Computed values

With RPA@r2SCAN, we obtain for Ta2OsRu in C2 an energy of mixing from TaRu and TaOs in the Imma structure of -6.317 meV/atom.